[r2SCAN] D022 VNi3 [I4/mmm], (112) surface, ending in VNi3 over VNi3: work function = 5.1 eV
[r²SCAN+rVV10] hexagonal Sc2SbTe [P63/mmc, no. 194], (10-11) slab, terminated by half a plane of Sb, with Te beneath: work function = 4.2 eV
[r2SCAN] tetragonal Fe2NiPdN [P4/mmm, no. 123], (110) slab, NiPdN-terminated, with 2 Fe beneath: work function = 4.8 eV
[r2SCAN] orthorhombic Hf2Al3 [Fdd2, no. 43], (111) slab, Hf-terminated, with Al beneath: work function = 3.9 eV
[r2SCAN] PtSnTe [Pca21], (010) surface, ending in Te over Pt: work function = 5.0 eV
[r2SCAN] cubic SrPdSi [P213, no. 198], (110) slab, Sr-terminated, with SrPdSi beneath: work function = 2.5 eV
[r2SCAN] Ca2Ir3PdGa4 [P-4m2], (001) surface, ending in Ga over IrPd: work function = 4.5 eV
[r2SCAN] cubic ZrNiBi [F-43m, no. 216], (111) slab, Bi-terminated, with Ni beneath: work function = 4.8 eV
[r2SCAN] cubic HoB12 [Fm-3m, no. 225], (110) slab, terminated by 5 B, with 5 B beneath: work function = 5.3 eV; vs measured: HoB12 (phase not stated): work function 4.43 eV (compact sample, effective value at 1900 K, thermionic emission)
[r2SCAN] rhombohedral Mn3V(PO4)6 [R3, no. 146], (01-12) slab, terminated by half a plane of O, with O beneath: work function = 8.1 eV
[r2SCAN] hexagonal LaAg3Al2 [P6/mmm, no. 191], (10-10) slab, Al-terminated, with 2 Ag beneath: work function = 4.3 eV
[r2SCAN] cubic Mn2VGe [Fm-3m, no. 225], (111) slab, Mn-terminated, with Ge beneath: work function = 3.3 eV